1. La₆Ir₃Zn(101̄) slab [P2₁/m, No. 11]: r2SCAN WF 2.5 eV